DFT results

formula; case; theory; remark; result
SnCl4 on amorphous SiO2 with 4.1 OH/nm²; coverage 0.69 per nm², intact; r²SCAN+rVV10; "one small patch, and a learned potential made the glass; the surface is metastable, as it has a lower form"; "adsorption-induced deformation energy of the surface 0.12 eV; deformation energy of the adsorbate 0.17 eV; interaction energy of the deformed adsorbate and surface -0.99 eV; nonlocal dispersion component of E_ads -0.42 eV; zero-point vibrational energy difference upon adsorption 0.01 eV; maximum harmonic frequency of the adsorbate 404 cm-1"
amorphous InGaZnO4; "Zn atom (with a share of the trapped electrons; neighbours O at 1.87 and 2.07 Å; H at 2.20 Å; nearest metal Ga at 2.32 Å; 1.87 Å from the defect) at an O vacancy holding one H (charge -1; as H on metal; the missing O was bonded to 1 Ga and 2 Zn; nearest metals Zn at 1.9 Å, Ga at 2.0 Å, Zn at 2.1 Å, Ga at 2.6 Å and Zn at 2.9 Å)"; r²SCAN ΔSCF; "not checked against measurements; a learned potential made the glass; metals trap two of the electrons, and in HSE06 such forms are almost never as stable as charge +1; includes a lasting rearrangement of the glass; without the cell's charged background, about 0.2 eV higher per unit of positive charge"; Zn 2p BE shift vs. mean Zn BE of the defect-free film 0.45 eV
clean (10-10)-oriented AlN surface; "surface Al atom (bonded to 3 N and H; 0.1 Å below the adsorbate-free surface's top heavy atom) beside reacted SiHMe3 (split into C2H7Si (on Al and N) and CH3 (on Al)), coverage 1.08 per nm²"; r²SCAN on r²SCAN+rVV10 geometries; other products may be lower; "atoms-in-molecules (AIM) charge on Al in the ground state 2.36 e; Bader charge on Al in the core-hole state, including the charge of the hole 2.58 e"
Br-covered Si(100) at 8.5 Br atoms/nm², starting from the clean p(2×2) buckled-dimer surface; 1.18 nm² cell; r²SCAN+rVV10; a rebuilt layer, which a real surface needn't reach; "mean net atomic charge (Bader) of added Br with 1 Si neighbours -0.68 e; average Br-Si distance for added Br with 1 bonded Si neighbors 2.222 angstrom"